formula & space group & system & functional & lowest plasmon energy for the electric field along the most conductive direction or averaged over directions [eV] \\
\hline
BFHf & No. 164 & wavelength: 633, thickness: 10 & PBEsol, for the best-conducting or the mean polarisation & 15.59 \\